Computed values

Crystal, Case, Functional, Zero-point energy [eV]
gaseous RhFCl⁻, "triplet, anion of: chlorofluororhodium", ωB97X-D3(BJ), 0.061